When FeCo3Pd3 intermetallic (space group Imm2, #44) is calculated with PBEsol, the volume is 13 Å^3/atom.
When the (001) surface of Ti3Cu2Al4 (space group C2/m) (13.5 Å film) is calculated with r2SCAN+rVV10, the D(E) averaged from about 0.2 eV below to about 0.2 eV above EF is 0.515 states/eV per atom.